Simulation summary

Within r²SCAN, the (10-11) surface of Ag2NiCr3Se8 (R-3m) (ending in half a plane of Cr over Ag) is found to have a local magnetic moment of the topmost Cr atoms of 3.06 μB. Bromine substituting for selenium in MgEr2Se4 (Fd-3m, No. 227) was studied in r2SCAN+rVV10 with HSE06 band edges (remark: 4f levels left out), where its (+/0) donor level above the valence band equals 2.15 eV and its (+/0) donor level below the conduction band equals 0.03 eV. Within r²SCAN, the AgScS2O8(110) surface (C2/m, No. 12) (terminated by O over S and O) is found to have a surface energy σ of 0.67 J/m2. Within r2SCAN+rVV10 with HSE06 band edges, oxygen substituting for chlorine in C21H14BrClN2 (P-1, No. 2) (in equilibrium with the phases into which the crystal would decompose) is found to have a formation energy with the Fermi level at midgap of 0.58 eV. Fluorine substituting for selenium in RuBiSe (P21/c, No. 14) (in the growth that favours it most) was studied in r2SCAN with HSE06 band edges, where its formation energy at the VBM for charge state +1 equals 2.15 eV, its formation energy at the VBM for charge state 0 equals 3.00 eV and its formation energy at the VBM for charge state -1 equals 3.52 eV. Within HSE, the Ta2Sr4O9(10-10) surface (P63/m, No. 176) (terminated by 2 Sr (out of Sr2Ta2) over 2 O, O, O, 2 Ta (out of Sr2Ta2) and 2 O, from the bulk band edges) is found to have an electron affinity (EA) of -0.88 eV. Aluminum substituting for zirconium next to aluminum substituting for hafnium in ordered Hf0.5Zr0.5O2 (Pc, No. 7) (an ordered alloy) was studied in r²SCAN (remark: the host may rearrange around Al_Hf–Al_Zr(0)), where its (0/2−) transition level above the valence band equals 0.67 eV. Tin substituting for indium in In2AgAsS2 (I-4m2, No. 119) (in the growth that favours it most) was studied in r2SCAN+rVV10 with HSE06 band edges, where its formation energy with the Fermi level at midgap equals 0.07 eV. Cr2PtO8 (C2/m, No. 12) was studied in r2SCAN+rVV10, where its exfoliation energy per unit area equals 20.1 meV/Å^2, its layer exfoliation energy (ΔE_exf) equals 42 meV per atom and its IE (monolayer) equals 8.11 eV. The (110) surface of CuWO4 (P-1) (ending in O over WO, from the bulk band edges) was studied in HSE, where its ionisation energy equals 8.88 eV. Within r²SCAN, the Mo3FeS4(001) surface (P-1, No. 2) (terminated by Fe over S) is found to have a surface energy σ of 0.44 J/m2. Within r²SCAN, the ordered Zr1.5Ti0.5Bi(101) surface (Immm, No. 71) (terminated by Zr over Ti) is found to have a WF of 3.33 eV. the AgLaBaSe2S(011) surface (Cmcm, No. 63) (terminated by Ag over Se) was studied in r2SCAN+rVV10, where its surface energy σ equals 0.62 J/m2. Within r2SCAN+rVV10, the (211) surface of La3Au3Sb4 (I-43d) (ending in Sb over La and, on the other side, ending in Au over 2 Sb) is found to have an averaged surface energy E_surf of 1.15 J/m2 and a directionally averaged mean tensile surface stress f of 1.2 N/m. A native magnesium interstitial in ZnMg2Te3 (Cc, No. 9) (in the growth that favours it most) was studied in r2SCAN+rVV10 with HSE06 band edges, where its formation energy at the VBM for charge state +2 equals -1.10 eV and its formation energy at the VBM for charge state 0 equals 3.74 eV. Mg migration by the vacancy mechanism in rock-salt MgS (Fm-3m) (charge: 2, path: the easiest) was studied in r2SCAN on a learned potential's paths, where its migration energy equals 1.19 eV.